Simulation summary

compound & symmetry & system & functional & remark & result \\
\hline
Y$_3$PdZn$_2$ & P4/mmm & uniaxially strained by +1.2% along [001] & PET-OMat-S (machine-learned potential) & - & volume 23 Å³/atom \\
C3H3IN2O3 & P21/m & - & r²SCAN+D3(BJ) & - & shear modulus (Hill average) 5.41 GPa; Young's modulus (Hill average) 13.96 GPa; Poisson's ratio (Hill average) 0.289 \\
GeZr$_3$SnO$_{10}$ & R3m & lattice fixed to that of HfZr$_3$SnO$_{10}$ & r²SCAN & - & mean distance to the nearest neighbour 2.153 Å; mean distance from the Ge site to its 8 nearest neighbours 2.115 Å \\
FeS & P$\bar{6}$m2 & - & MS1 & not the ground state & magnetic moment 1.9 μB/atom \\